compound  space group  system  functional  remark  result
the reaction RuCl4* + AlCl3* → AlCl4* + RuCl3* on Al/Ru-terminated RuAl(110)  -  -  r²SCAN+rVV10//rev-vdW-DF2  this method puts whole depositions too far uphill; the slab's lower magnetic state isn't used  reaction energy relative to isolated adsorbed species, without coadsorbate interactions 0.97 eV
the reaction 19/13 ZrAl3(s) + ZrCpCl3(g) → 11/13 Al4C3(s) + AlCl3(s) + 32/13 ZrC(s) + 5/2 H2(g)  -  -  r²SCAN+rVV10//rev-vdW-DF2  this method missed its lab check, putting depositions too far uphill  ΔEel for the reaction -2.83 eV; reaction free energy at 200 °C with each gas at 1 bar -3.67 eV; reaction free energy at 300 °C with each gas at 1 bar -3.71 eV; reaction free energy at 400 °C with each gas at 1 bar -3.77 eV
substitutional Mo at the Ti site 2.8 Å below the Si/Ti-terminated C54-TiSi2(131) surface  -  axes a < b < c  rev-vdW-DF2  this method missed its lab check on pure metals  Mo_Ti defect formation energy with chemical potentials from solid Mo and solid Ti 0.29 eV; ΔE_seg (this site minus the equivalent site at 4.6 Å depth) 0.06 eV
bare (111) facet of bixbyite-structured Sc2O3  -  reaction Sc(hfac)3* + 3 H* (on O) → Sc vacancy holding 3 H + Sc(hfac)3(g) at a top Sc atom (originally bonded to 5 O), 1.67 nm² cell  ωB97M-V//r²SCAN+rVV10  not checked against measurements; a state may be metastable; crowded by its periodic images; the last uptake includes an O atom's return to its site  energy change on desorption of the etch product 5.25 eV
amorphous ternary oxide containing indium and zinc in a mole ratio of 1 to 1  -  In atom (bonded to 5 O; 3.92 Å from the defect) at an O vacancy with one H 2.2 Å away (charge -1; as H on metal; the missing O was bonded to 2 In and 1 Zn; the metals nearest to the vacant site are In at 1.6 Å, In at 1.8 Å, Zn at 2.3 Å, In at 3.2 Å and In at 3.3 Å)  HSE06 on r²SCAN geometries  such values missed their lab check, which had only other elements; a learned potential made the glass; the structure isn't a minimum in HSE06; it may ionize in a larger cell; metals trap two of the electrons, and in HSE06 such forms are almost never as stable as charge +1  quadrupole coupling constant C_Q of ¹¹⁵In -214 MHz
planar-constrained hexagonal h-Al0.75Sc0.25N with 4.17% of the cations replaced by Zn and 4.17% by Si  -  stress-free, one quasi-random Al32Sc12Si2Zn2N48 cell  r²SCAN+rVV10  not checked against measurements  energy relative to the wurtzite phase 129.5 meV per formula unit
freestanding ZrO2 membrane with (001) faces and 6 cation layers, derived from the polar oIII polymorph (Pca2_1)  -  polar axis c, 1×2 cell, with 2 × (OH⁻ added on the positive face and H⁺ added on the negative face), doped with 2 La for Zr and 1 O vacancy per 53 Å² cell, dopants in the outermost cation layer at the polarization's positive face  LDA on r²SCAN+rVV10 geometries  the same calculation in r2SCAN+rVV10 missed its lab check; the doped film is only metastable with the dopants in the middle; includes a rearrangement of a face with the dopants in the middle  ΔE_seg referenced to the film's central layers (negative if exothermic) -0.700 eV per La
HfO2:(Ba,W) in the polar Pca2₁ phase, on 6.25% and 6.25% of cation sites respectively  -  stress-free, one quasi-random Hf28Ba2W2O64 cell, uniform polarization reversal with the polar and spacer layers swapping roles  r2SCAN  the same calculation in r2SCAN+rVV10 missed its lab check; another path to the same state is lower; real films switch at far lower fields  theoretical intrinsic coercivity from the steepest slope of the polarization-reversal path, forward 5.7 MV/cm; backward-switching intrinsic Ec, from the steepest gradient of the energy–polarization path 7.6 MV/cm
clean β-Si3N4(0001) slab  -  C atom (bonded to 2 C and F) of intact adsorbed hexafluorobutadiene, coverage 0.67 per nm²  PBEsol ΔSCF on r²SCAN+rVV10 geometries  not checked against measurements; the surface is metastable, as it has a lower form; at best metastable, as a reacted form is lower; less sure, as electrons probably drifted into a level that the hole pulls down  C 1s BE shift referenced to C bonded to 2 C and F in gas-phase C4F6 -0.65 eV
isolated Al adatom on a 1T-HfSe2 monolayer  -  -  r²SCAN+rVV10  this method missed its lab check on barriers; may depend on the cell and k-mesh  hopping barrier along the easiest diffusion direction 0.174 eV
rutile TiO2  P42/mnm  Al on Ti's site next to interstitial H, charge -1, spin 1/2, about C1 symmetry, nucleus: Al with 6 O at 1.87 to 1.97 Å, part of the defect, 3.49 Å from the atom with the most spin  DD-PBE0 on HSE06 geometries  -  spin density integrated over the atom's Voronoi cell 0.000 electrons
ferroelectric orthorhombic zirconia  -  chlorine interstitial  HSE06  a lower state may be missing; a charge may not be stable; the carriers may be the host's own; the host's gap may be too narrow; this method missed its lab check  (3-/4-) thermodynamic transition level above the valence band edge 5.34 eV; (3-/4-) thermodynamic transition level below the conduction band edge 0.19 eV